Simulation summary

Calculations on an In atom (neighbours O at 2.05, 2.09, 2.12, 2.19 and 2.34 Å; nearest metal Ga at 2.95 Å; 2.66 Å from the defect) at an O vacancy (charge +1; the missing O was bonded to 2 In, 1 Ga and 1 Zn; nearest metals Ga at 2.2 Å, Zn at 2.2 Å, In at 2.4 Å, In at 2.7 Å and In at 3.2 Å) in amorphous oxide with a metal composition of In:Ga:Zn = 2:1:1 with LAK on r2SCAN geometries (remark: a learned potential made the glass; this form is never the stable one in HSE06) yield an atomic s spin population ρs in the PAW sphere of 0.008 electrons, a p-projected spin density integrated over the atomic PAW sphere of 0.005 electrons and a l = 2 spin population in the atom's PAW augmentation sphere of 0.007 electrons. Calculations on an O atom (neighbours Zn at 1.86 Å (which has 3 O), In at 2.06 Å (5 O), In at 2.22 Å (6 O); 3.01 Å from the defect) at an O vacancy with one H 2.7 Å away (charge 0; as H on metal; the missing O was bonded to 2 In and 1 Zn; the metals nearest to the vacant site are In at 1.7 Å, Zn at 2.1 Å, In at 2.2 Å, In at 3.1 Å and Zn at 3.7 Å) in amorphous In-Zn-O with In:Zn = 1:1 with r²SCAN (remark: a learned potential made the glass; this form is never the stable one in HSE06) yield an atomic s spin population ρs in the PAW sphere of 0.002 electrons and a p-projected spin density integrated over the atomic PAW sphere of 0.030 electrons. With HSE06 on r2SCAN geometries, we obtain for an O atom (neighbours Ga at 1.79 Å (which has 3 O), In at 2.04 Å (4 O), Zn at 2.09 Å (3 O); 1.66 Å from the defect) at an O vacancy holding one H (charge 0; as H on metal; the missing O was bonded to 1 Ga and 2 Zn; nearest metals Zn at 1.6 Å, Zn at 2.0 Å, Ga at 2.3 Å, In at 3.1 Å and Ga at 3.4 Å) in amorphous In-Ga-Zn oxide (In:Ga:Zn = 5:1:3) (remark: a learned potential made the glass; it may ionize in a larger cell; this form is never the stable one in HSE06) an atomic s spin population ρs in the PAW sphere of 0.008 electrons and a p-projected spin density integrated over the atomic PAW sphere of 0.060 electrons. With r²SCAN, we obtain for an O atom (neighbours Ga at 1.87 Å (which has 4 O), Zn at 1.95 Å (4 O), In at 2.11 Å (3 O); 3.5 Å from the defect) at an O vacancy holding one H (charge 0; as H on metal; the missing O was bonded to 1 In, 1 Ga and 2 Zn; nearest metals In at 1.6 Å, Zn at 2.3 Å, Zn at 2.4 Å, Ga at 2.4 Å and Ga at 3.5 Å) in amorphous oxide with a metal composition of In:Ga:Zn = 1:1:2 (remark: a learned potential made the glass; this form is never the stable one in HSE06) an atomic s spin population ρs in the PAW sphere of 0.007 electrons and a p-projected spin density integrated over the atomic PAW sphere of 0.068 electrons. With r²SCAN, we obtain for an H atom (neighbours In at 1.80 Å (which has 4 O), Zn at 2.13 Å (4 O); nearest O at 2.49 and 2.62 Å) at an O vacancy with one H 2.4 Å away (charge 0; as H on metal; the missing O was bonded to 2 In, 1 Ga and 1 Zn; the metals nearest to the vacant site are In at 2.0 Å, In at 2.1 Å, Ga at 2.2 Å, Zn at 2.5 Å and Zn at 3.6 Å) in amorphous oxide with a metal composition of In:Ga:Zn = 1:3:2 (remark: a learned potential made the glass; this form is never the stable one in HSE06) an atomic s spin population ρs in the PAW sphere of 0.008 electrons. With r²SCAN, we obtain for an In atom (neighbours O at 2.07, 2.09, 2.17, 2.18 and 2.30 Å; nearest metal In at 3.14 Å; 5.12 Å from the defect) at an O vacancy with one H 3.3 Å away (charge 0; as H on metal; the missing O was bonded to 3 In; the metals nearest to the vacant site are In at 1.6 Å, In at 2.1 Å, In at 2.4 Å, In at 3.1 Å and In at 3.8 Å) in glassy In2O3 (remark: a learned potential made the glass; this form is never the stable one in HSE06) an atomic s spin population ρs in the PAW sphere of 0.004 electrons, a p-projected spin density integrated over the atomic PAW sphere of 0.002 electrons and a l = 2 spin population in the atom's PAW augmentation sphere of 0.001 electrons. Calculations on an O atom (neighbours Ga at 1.78 Å (which has 4 O), Ga at 1.82 Å (4 O); 2.51 Å from the defect) at an O vacancy with two H 3.8 and 4.0 Å away (charge +1; as unbonded H and H on metal; the missing O was bonded to 3 Ga; the metals nearest to the vacant site are Ga at 1.7 Å, Ga at 2.1 Å, Ga at 2.5 Å, Ga at 3.0 Å and Ga at 3.4 Å) in amorphous Ga-Zn-O with Ga:Zn = 5:1 with LAK on r2SCAN geometries (remark: a learned potential made the glass; this form is never the stable one in HSE06) yield an atomic s spin population ρs in the PAW sphere of 0.002 electrons and a p-projected spin density integrated over the atomic PAW sphere of 0.070 electrons. Calculations on an O atom (neighbours In at 2.16 Å (which has 5 O), In at 2.30 Å (6 O), In at 2.30 Å (4 O), In at 2.40 Å (5 O), In at 2.48 Å (5 O); 2.68 Å from the defect) at an O vacancy holding one H (charge 0; as H on metal; the missing O was bonded to 2 In and 1 Ga; nearest metals Ga at 2.1 Å, In at 2.4 Å, In at 2.8 Å, In at 3.2 Å and In at 3.5 Å) in amorphous oxide with a metal composition of In:Ga:Zn = 10:1:1 with HSE06 on r2SCAN geometries (remark: a learned potential made the glass; it may ionize in a larger cell; this form is never the stable one in HSE06) yield an atomic s spin population ρs in the PAW sphere of 0.006 electrons and a p-projected spin density integrated over the atomic PAW sphere of 0.042 electrons. With r²SCAN, we obtain for a Ga atom (neighbours O at 1.86, 1.87, 1.88 and 1.89 Å; nearest metal Ga at 3.10 Å; 4.35 Å from the defect) at an O vacancy with one H 3.7 Å away (charge 0; as H on metal; the missing O was bonded to 2 In and 1 Ga; the metals nearest to the vacant site are In at 2.0 Å, Zn at 2.2 Å, Zn at 2.6 Å, Zn at 2.7 Å and Ga at 2.9 Å) in a-InGaZnO4 cooled at a rate of 270 × 10¹² K/s (remark: a learned potential made the glass; it may ionize in a larger cell) an atomic s spin population ρs in the PAW sphere of 0.002 electrons, a p-projected spin density integrated over the atomic PAW sphere of 0.001 electrons and a l = 2 spin population in the atom's PAW augmentation sphere of 0.000 electrons. Calculations on an O atom (neighbours Ga at 1.87 Å (which has 4 O), Ga at 1.94 Å (3 O), Zn at 1.94 Å (3 O); 2.87 Å from the defect) at an O vacancy (charge +1; the missing O was bonded to 2 Ga and 1 Zn; nearest metals Ga at 1.9 Å, Zn at 2.5 Å, Zn at 2.9 Å, Ga at 3.2 Å and Ga at 3.5 Å) in amorphous Ga-Zn-O with Ga:Zn = 2:1 with HSE06 on r2SCAN geometries (remark: a learned potential made the glass; this form is never the stable one in HSE06) yield an atomic s spin population ρs in the PAW sphere of 0.018 electrons and a p-projected spin density integrated over the atomic PAW sphere of 0.052 electrons. Calculations on an H atom (neighbours Ga at 1.59 Å (which has 3 O), Ga at 2.09 Å (3 O); nearest O at 2.56 and 2.56 Å) at an O vacancy holding one H (charge 0; as H on metal; the missing O was bonded to 2 Ga and 2 Zn; nearest metals Ga at 1.8 Å, Ga at 2.1 Å, Zn at 2.5 Å, Zn at 2.9 Å and Zn at 2.9 Å) in amorphous oxide with a metal composition of In:Ga:Zn = 1:3:6 with r²SCAN (remark: a learned potential made the glass; this form is never the stable one in HSE06) yield an atomic s spin population ρs in the PAW sphere of 0.007 electrons. Calculations on an In atom (neighbours O at 2.06, 2.17, 2.25 and 2.25 Å; nearest metal Zn at 2.94 Å; 3.85 Å from the defect) with the most spin in its sphere at an O vacancy with one H 6.0 Å away (charge 0; as H on metal; the missing O was bonded to 1 In and 2 Ga; the metals nearest to the vacant site are In at 2.0 Å, Zn at 2.2 Å, Ga at 2.5 Å, Ga at 3.0 Å and In at 3.1 Å) in amorphous oxide with a metal composition of In:Ga:Zn = 2:3:1 with LAK on r2SCAN geometries (remark: a learned potential made the glass; this form is never the stable one in HSE06) yield an atomic s spin population ρs in the PAW sphere of 0.145 electrons, a p-projected spin density integrated over the atomic PAW sphere of 0.092 electrons and a l = 2 spin population in the atom's PAW augmentation sphere of 0.006 electrons. With HSE06 on r2SCAN geometries, we obtain for an In atom (neighbours O at 2.04, 2.13, 2.15 and 2.21 Å; nearest metal In at 3.14 Å; 3.73 Å from the defect) with the most spin in its sphere at an O vacancy holding one H (charge 0; as H on metal; the missing O was bonded to 4 In; nearest metals In at 2.0 Å, In at 2.3 Å, In at 2.4 Å, Ga at 3.4 Å and Ga at 3.6 Å) in amorphous In-Ga-O with In:Ga = 1:2 (remark: a learned potential made the glass; it may ionize in a larger cell; this form is never the stable one in HSE06) an atomic s spin population ρs in the PAW sphere of 0.125 electrons, a p-projected spin density integrated over the atomic PAW sphere of 0.016 electrons and a l = 2 spin population in the atom's PAW augmentation sphere of 0.000 electrons. Calculations on an O atom (neighbours Ga at 1.85 Å (which has 3 O), Zn at 1.99 Å (4 O), In at 2.22 Å (6 O); 2.9 Å from the defect) at an O vacancy with one H 3.6 Å away (charge 0; as H on metal; the missing O was bonded to 3 In and 1 Ga; the metals nearest to the vacant site are Zn at 1.7 Å, Ga at 1.8 Å, In at 2.5 Å, Zn at 2.9 Å and Zn at 3.5 Å) in amorphous In-Ga-Zn oxide (In:Ga:Zn = 3:1:2) with LAK on r2SCAN geometries (remark: a learned potential made the glass; this form is never the stable one in HSE06) yield an atomic s spin population ρs in the PAW sphere of 0.006 electrons and a p-projected spin density integrated over the atomic PAW sphere of 0.055 electrons. With LAK on r2SCAN geometries, we obtain for an O atom (neighbours Ga at 1.85 Å (which has 4 O), Ga at 1.89 Å (4 O), In at 2.15 Å (3 O); 3.87 Å from the defect) at an O vacancy holding one H (charge 0; as H on metal; the missing O was bonded to 3 In and 1 Ga; nearest metals Ga at 2.1 Å, In at 2.5 Å, In at 2.7 Å, In at 3.2 Å and In at 3.2 Å) in amorphous In-Ga-O with In:Ga = 1:1 (remark: a learned potential made the glass; this form is never the stable one in HSE06) an atomic s spin population ρs in the PAW sphere of 0.006 electrons and a p-projected spin density integrated over the atomic PAW sphere of 0.050 electrons. With LAK on r2SCAN geometries, we obtain for a Ga atom (neighbours O at 1.78, 1.79 and 1.87 Å; nearest metal Ga at 2.73 Å; 1.78 Å from the defect) at an O vacancy with one H 3.9 Å away (charge 0; as H on metal; the missing O was bonded to 1 In and 2 Ga; the metals nearest to the vacant site are Ga at 1.8 Å, In at 1.8 Å, Ga at 2.3 Å, In at 3.3 Å and Ga at 3.5 Å) in amorphous In-Ga oxide (In:Ga = 1:5) (remark: a learned potential made the glass; this form is never the stable one in HSE06) an atomic s spin population ρs in the PAW sphere of 0.022 electrons, a p-projected spin density integrated over the atomic PAW sphere of 0.049 electrons and a l = 2 spin population in the atom's PAW augmentation sphere of 0.017 electrons. With HSE06 on r2SCAN geometries, we obtain for a Ga atom (neighbours O at 1.78, 1.84 and 1.95 Å; nearest metal Zn at 2.56 Å; 1.5 Å from the defect) with the most spin in its sphere at an O vacancy with one H 3.7 Å away (charge 0; as H on metal; the missing O was bonded to 3 Ga; the metals nearest to the vacant site are Ga at 1.5 Å, Zn at 2.1 Å, Ga at 2.6 Å, Ga at 3.1 Å and In at 4.0 Å) in amorphous oxide with a metal composition of In:Ga:Zn = 1:4:1 (remark: a learned potential made the glass; this form is never the stable one in HSE06) an atomic s spin population ρs in the PAW sphere of 0.069 electrons, a p-projected spin density integrated over the atomic PAW sphere of 0.105 electrons and a l = 2 spin population in the atom's PAW augmentation sphere of 0.020 electrons. Calculations on a Zn atom (neighbours O at 1.90, 2.05 and 2.09 Å; nearest metal Zn at 2.65 Å; 1.9 Å from the defect) at an O vacancy holding one H (charge 0; as H on metal; the missing O was bonded to 1 Ga and 3 Zn; nearest metals Zn at 1.8 Å, Ga at 1.9 Å, Zn at 1.9 Å, Zn at 2.0 Å and Zn at 3.7 Å) in amorphous Ga-Zn oxide (Ga:Zn = 1:1) with HSE06 on r2SCAN geometries (remark: a learned potential made the glass; it may ionize in a larger cell; this form is never the stable one in HSE06) yield an atomic s spin population ρs in the PAW sphere of 0.087 electrons, a p-projected spin density integrated over the atomic PAW sphere of 0.060 electrons and a l = 2 spin population in the atom's PAW augmentation sphere of 0.007 electrons. Calculations on a Zn atom (neighbours O at 1.98, 1.99, 2.03 and 2.04 Å; nearest metal Zn at 2.84 Å; 3.05 Å from the defect) at an O vacancy with one H 3.4 Å away (charge 0; as H on metal; the missing O was bonded to 1 Ga and 3 Zn; the metals nearest to the vacant site are Ga at 1.6 Å, Zn at 1.9 Å, Zn at 2.4 Å, Zn at 2.5 Å and Zn at 3.3 Å) in amorphous Ga-Zn-O with Ga:Zn = 1:5 with r²SCAN (remark: a learned potential made the glass; the structure isn't a minimum in HSE06; this form is never the stable one in HSE06) yield an atomic s spin population ρs in the PAW sphere of 0.002 electrons, a p-projected spin density integrated over the atomic PAW sphere of 0.002 electrons and a l = 2 spin population in the atom's PAW augmentation sphere of 0.002 electrons. Calculations on an H atom (neighbours Zn at 1.72 Å (which has 3 O), Zn at 1.79 Å (3 O); nearest O at 2.59 and 2.70 Å) at an O vacancy holding one H (charge 0; as H on metal; the missing O was bonded to 1 In, 1 Ga and 2 Zn; nearest metals Ga at 1.6 Å, In at 2.0 Å, Zn at 2.6 Å, Zn at 2.7 Å and Zn at 2.7 Å) in amorphous oxide with a metal composition of In:Ga:Zn = 5:1:6 with HSE06 on r2SCAN geometries (remark: a learned potential made the glass; it may ionize in a larger cell; this form is never the stable one in HSE06) yield an atomic s spin population ρs in the PAW sphere of 0.026 electrons. With HSE06 on r2SCAN geometries, we obtain for an O atom (neighbours Zn at 1.96 Å (which has 4 O), In at 2.06 Å (3 O), In at 2.06 Å (4 O); 4.24 Å from the defect) at an O vacancy holding one H (charge 0; as H on metal; the missing O was bonded to 1 Ga and 2 Zn; nearest metals Ga at 1.9 Å, Zn at 2.0 Å, Zn at 2.3 Å, In at 2.8 Å and Zn at 3.5 Å) in amorphous In-Ga-Zn oxide (In:Ga:Zn = 1:1:4) (remark: a learned potential made the glass; it may ionize in a larger cell; this form is never the stable one in HSE06) an atomic s spin population ρs in the PAW sphere of 0.008 electrons and a p-projected spin density integrated over the atomic PAW sphere of 0.096 electrons. With r²SCAN, we obtain for an In atom (neighbours O at 2.09, 2.14, 2.14 and 2.14 Å; nearest metal Ga at 3.13 Å; 1.73 Å from the defect) with the most spin in its sphere at an O vacancy with one H 3.7 Å away (charge 0; as H on metal; the missing O was bonded to 1 In and 2 Ga; the metals nearest to the vacant site are In at 1.7 Å, Ga at 1.8 Å, In at 2.7 Å, Ga at 2.8 Å and Ga at 3.2 Å) in amorphous oxide with a metal composition of In:Ga:Zn = 1:2:1 (remark: a learned potential made the glass; it may ionize in a larger cell; this form is never the stable one in HSE06) an atomic s spin population ρs in the PAW sphere of 0.071 electrons, a p-projected spin density integrated over the atomic PAW sphere of 0.051 electrons and a l = 2 spin population in the atom's PAW augmentation sphere of 0.008 electrons. With r²SCAN, we obtain for an In atom (neighbours O at 2.15, 2.17, 2.17, 2.18, 2.26 and 2.37 Å; nearest metal Zn at 2.96 Å; 7.48 Å from the defect) at an O vacancy holding one H (charge 0; as H on metal; the missing O was bonded to 2 In and 2 Zn; nearest metals In at 2.0 Å, Zn at 2.1 Å, Zn at 2.3 Å, In at 2.6 Å and Zn at 2.7 Å) in amorphous In-Zn-O with In:Zn = 1:3 (remark: a learned potential made the glass; it may ionize in a larger cell; this form is never the stable one in HSE06) an atomic s spin population ρs in the PAW sphere of 0.003 electrons, a p-projected spin density integrated over the atomic PAW sphere of 0.000 electrons and a l = 2 spin population in the atom's PAW augmentation sphere of 0.000 electrons. With LAK on r2SCAN geometries, we obtain for an In atom (neighbours O at 2.05, 2.18, 2.18, 2.18 and 2.41 Å; nearest metal Zn at 3.18 Å; 6.72 Å from the defect) at an O vacancy holding one H (charge 0; as H on metal; the missing O was bonded to 3 In; nearest metals In at 2.1 Å, In at 2.1 Å, In at 2.2 Å, In at 3.1 Å and Zn at 3.5 Å) in amorphous In-Zn-O with In:Zn = 5:1 (remark: a learned potential made the glass; the structure isn't a minimum in HSE06; it may ionize in a larger cell; this form is never the stable one in HSE06) an atomic s spin population ρs in the PAW sphere of 0.005 electrons, a p-projected spin density integrated over the atomic PAW sphere of 0.002 electrons and a l = 2 spin population in the atom's PAW augmentation sphere of 0.001 electrons. With LAK on r2SCAN geometries, we obtain for an O atom (neighbours Zn at 2.05 Å (which has 4 O), Zn at 2.10 Å (4 O), In at 2.13 Å (3 O), In at 2.16 Å (5 O); 3.5 Å from the defect) at an O vacancy holding one H (charge 0; as H on metal; the missing O was bonded to 3 In and 1 Zn; nearest metals In at 1.9 Å, In at 2.4 Å, Zn at 2.5 Å, In at 2.6 Å and Zn at 3.6 Å) in amorphous oxide with a metal composition of In:Ga:Zn = 4:2:3 (remark: a learned potential made the glass; it may ionize in a larger cell; this form is never the stable one in HSE06) an atomic s spin population ρs in the PAW sphere of 0.006 electrons and a p-projected spin density integrated over the atomic PAW sphere of 0.061 electrons. With HSE06 on r2SCAN geometries, we obtain for an O atom (neighbours Zn at 1.96 Å (which has 3 O), Zn at 2.01 Å (4 O), In at 2.21 Å (5 O), In at 2.23 Å (5 O); 3.14 Å from the defect) at an O vacancy with one H 3.5 Å away (charge 0; as H on metal; the missing O was bonded to 1 Ga and 3 Zn; the metals nearest to the vacant site are Zn at 1.6 Å, Zn at 2.0 Å, Zn at 2.0 Å, Zn at 2.2 Å and Zn at 3.2 Å) in amorphous oxide with a metal composition of In:Ga:Zn = 2:1:3 (remark: a learned potential made the glass; this form is never the stable one in HSE06) an atomic s spin population ρs in the PAW sphere of 0.006 electrons and a p-projected spin density integrated over the atomic PAW sphere of 0.046 electrons. With LAK on r2SCAN geometries, we obtain for an In atom (neighbours O at 2.10, 2.13, 2.17, 2.21, 2.24 and 2.53 Å; nearest metal Ga at 3.02 Å; 5.0 Å from the defect) at an O vacancy with one H 3.4 Å away (charge 0; as H on metal; the missing O was bonded to 2 In and 2 Ga; the metals nearest to the vacant site are Ga at 1.9 Å, In at 2.0 Å, Zn at 2.2 Å, Ga at 2.9 Å and Zn at 3.7 Å) in amorphous In-Ga-Zn oxide (In:Ga:Zn = 3:2:1) (remark: a learned potential made the glass; this form is never the stable one in HSE06) an atomic s spin population ρs in the PAW sphere of 0.003 electrons, a p-projected spin density integrated over the atomic PAW sphere of 0.001 electrons and a l = 2 spin population in the atom's PAW augmentation sphere of 0.000 electrons. With LAK on r2SCAN geometries, we obtain for a Ga atom (neighbours O at 1.84, 1.86, 1.86, 1.94 and 2.10 Å; nearest metal Ga at 2.87 Å; 4.7 Å from the defect) at an O vacancy with one H 2.9 Å away (charge 0; as H on metal; the missing O was bonded to 3 Ga; the metals nearest to the vacant site are Ga at 1.4 Å, Ga at 1.8 Å, Ga at 2.6 Å, Ga at 3.4 Å and Ga at 3.5 Å) in glassy Ga2O3 (remark: a learned potential made the glass; this form is never the stable one in HSE06) an atomic s spin population ρs in the PAW sphere of 0.003 electrons, a p-projected spin density integrated over the atomic PAW sphere of 0.004 electrons and a l = 2 spin population in the atom's PAW augmentation sphere of 0.001 electrons. With LAK on r2SCAN geometries, we obtain for an In atom (neighbours O at 2.03, 2.09, 2.10, 2.17 and 2.22 Å; nearest metal In at 3.14 Å; 2.25 Å from the defect) at an O vacancy with one H 2.9 Å away (charge 0; as H on metal; the missing O was bonded to 3 In and 1 Zn; the metals nearest to the vacant site are In at 2.1 Å, In at 2.2 Å, Zn at 2.3 Å, In at 2.3 Å and In at 3.6 Å) in amorphous oxide with a metal composition of In:Ga:Zn = 4:1:1 (remark: a learned potential made the glass; it may ionize in a larger cell; this form is never the stable one in HSE06) an atomic s spin population ρs in the PAW sphere of 0.008 electrons, a p-projected spin density integrated over the atomic PAW sphere of 0.008 electrons and a l = 2 spin population in the atom's PAW augmentation sphere of 0.005 electrons.